When trigonal MgHgS₂ (space group P3m1, trigonal) is calculated with MACE-MPA-0+D3(BJ) (machine-learned potential), the bulk modulus is 56 GPa.

When tetragonal Mg₂Pt₉Au (space group P4/mmm, tetragonal) is calculated with HSE, the bulk modulus is 216 GPa.

When NbVSe4 (space group Pm) (on the lattice of NbMoSe4) is calculated with rVV10, the bulk modulus is 45 GPa.

When rhombohedral Sc₃Ti₂N₄ (space group R3̄m, rhombohedral) is calculated with PET-OMAD-S (machine-learned potential), the bulk modulus is 168 GPa.

When cubic MgTiFe₄ (space group F4̄3m, cubic) is calculated with GGA-PBEsol (remark: doubtful), the bulk modulus is 165 GPa.

When trigonal RbNiO₆I (space group P312, trigonal) is calculated with LDA+U, the bulk modulus is 68 GPa.

We ran GGA-PBEsol on Ni6CuAgIn4 (space group I4/mmm) and found that its bulk modulus is 149 GPa.

When Mn3Fe2IrSi6 (space group C2/m) is calculated with SevenNet-0 (machine-learned potential), the bulk modulus is 225 GPa.